Simulation summary

PBE predicts that monoclinic N2OSiTi (#9) (remark: doubtful) has a hole effective mass (harmonic mean over directions) of 2.260 m_e.

PBEsol gives monoclinic C6PbSi5 (#8) a hole effective mass (harmonic mean over directions) of 0.690 m_e.

vdW-DF-cx predicts that a freestanding sheet of rhombohedral Sc2Te3 (#166) (1 layer) has a hole effective mass (harmonic mean over directions) of 0.160 m_e.

LAK gives pyrochlore La2O7Zr2 (remark: doubtful) a hole effective mass (harmonic mean over directions) of 0.849 m_e.

PBE+D3 predicts that orthorhombic Cd2F6Hg (#71) (remark: doubtful) has a hole effective mass (harmonic mean over directions) of 3.760 m_e.

PBEsol predicts that monoclinic Al2B3GaIn2P8 (#6) has a hole effective mass (harmonic mean over directions) of 0.261 m_e, a G_Hill of 56.46 GPa, an E_Hill of 142.0 GPa, a highest zone-center phonon frequency of the computed cell of 659.4 cm^-1, an energy of mixing ΔE_mix (reference states: InGa2AlP4 and InB2AlP4, both in space group Amm2) of 25.83 meV/atom and a Hill-averaged Poisson ratio of 0.258.

PBE+D3 gives monoclinic ordered In0.5Ga0.5S0.25Se0.75 (#8) a hole effective mass (harmonic mean over directions) of 0.160 m_e.

LDA predicts that rhombohedral Al2GaO6Sc (#146) has a hole effective mass (harmonic mean over directions) of 1.652 m_e.

LDA gives a freestanding sheet of monoclinic ordered Hf0.5Zr0.5PCl (#6) (1 layer) (remark: doubtful) a hole effective mass (harmonic mean over directions) of 1.479 m_e.

r²SCAN predicts that triclinic ordered Zn2.5Cd0.5WN4 (#1) has a hole effective mass (harmonic mean over directions) of 1.395 m_e and an energy of mixing ΔE_mix (reference states: Zn3WN4 and Cd3WN4, both in space group Pmn21) of 12.54 meV/atom.

PBE predicts that SnGeSi4 (P3m1) (remark: doubtful: the gap is so narrow that the bands may be inverted) has a hole effective mass (harmonic mean over directions) of 0.146 m_e.

PBE+D3(BJ) gives β-O5V2 a hole effective mass (harmonic mean over directions) of 2.691 m_e.

PBE gives orthorhombic Cd3SSeTe (#44) a hole effective mass (harmonic mean over directions) of 0.153 m_e.

r²SCAN gives orthorhombic Ag2AsCd2O8P (#38) a hole effective mass (harmonic mean over directions) of 1.998 m_e.

rev-vdW-DF2 predicts that monoclinic BiSbSnTe4 (#11) (remark: doubtful: the gap is so narrow that the bands may be inverted) has a hole effective mass (harmonic mean over directions) of 0.069 m_e.

PBE predicts that tetragonal AlInSe4Zn (#82) (remark: doubtful) has a hole effective mass (harmonic mean over directions) of 0.341 m_e.

PBE gives orthorhombic CsKSe3 (#36) a hole effective mass (harmonic mean over directions) of 2.426 m_e, a G_Hill of 6.21 GPa, an E_Hill of 15.82 GPa, a highest zone-center phonon frequency of the computed cell of 244.9 cm^-1, an energy of mixing ΔE_mix (reference states: Cs2Se3 and K2Se3, both in space group Cmc21) of 5.515 meV/atom and a Hill-averaged Poisson ratio of 0.275.

PBEsol predicts that rhombohedral ordered Na0.25Li0.75NbN2 (#166) (remark: doubtful) has a hole effective mass (harmonic mean over directions) of 0.317 m_e.

GLLB-SC predicts that monoclinic GeHfN8Si2Sn2 (#6) (remark: doubtful) has a hole effective mass (harmonic mean over directions) of 1.457 m_e.

rVV10 predicts that orthorhombic CrH2O2 (#36) (remark: not the ground state; doubtful: the gap is so narrow that the bands may be inverted) has a hole effective mass (harmonic mean over directions) of 3.097 m_e.

r2SCAN+rVV10 gives MnCdV2O7 (C2) (remark: doubtful) a hole effective mass (harmonic mean over directions) of 1.732 m_e.

r²SCAN predicts that rhombohedral Ga2InO6Sc (#146) (remark: doubtful) has a hole effective mass (harmonic mean over directions) of 1.924 m_e.

PBE predicts that Y2ScGaN4 (C2/m) has a hole effective mass (harmonic mean over directions) of 0.490 m_e.

r2SCAN+rVV10 gives monoclinic ordered BiBr1.5I1.5 (#8) a hole effective mass (harmonic mean over directions) of 0.794 m_e.

optB88-vdW predicts that a freestanding sheet of monoclinic BiSbTe3 (#10) (1 layer) has a hole effective mass (harmonic mean over directions) of 0.223 m_e.

LDA predicts that rhombohedral C2SiTi (#160) has a hole effective mass (harmonic mean over directions) of 1.375 m_e.

PBE+D3(BJ) predicts that MoSeTe (R3m) has a hole effective mass (harmonic mean over directions) of 1.054 m_e.

rev-vdW-DF2 predicts that orthorhombic ordered Sn0.5Ge0.5S0.5Se0.5 (#26) has a hole effective mass (harmonic mean over directions) of 0.358 m_e.

r²SCAN gives monoclinic AsGaIn2P2 (#9) a hole effective mass (harmonic mean over directions) of 0.161 m_e and an energy of mixing ΔE_mix (reference states: Ga3AsP2 and In3AsP2, both in space group Cc) of 12.66 meV/atom.

PBEsol predicts that SnSiGeN4 (Pm) (remark: doubtful: two programs disagree under PBEsol) has a hole effective mass (harmonic mean over directions) of 3.565 m_e.

r2SCAN+rVV10 predicts that Sn3GeF8 (C2) has a hole effective mass (harmonic mean over directions) of 1.839 m_e and an energy of mixing ΔE_mix (reference states: SnF2 and GeF2, both in space group P41212) of -3.663 meV/atom.

PBEsol gives rhombohedral BiLi2NbO6 (#148) a hole effective mass (harmonic mean over directions) of 2.033 m_e, a G_Hill of 77.20 GPa, an E_Hill of 192.7 GPa, a second-order elastic constant C11 of 227.9 GPa and a second-order elastic constant C12 of 56.38 GPa.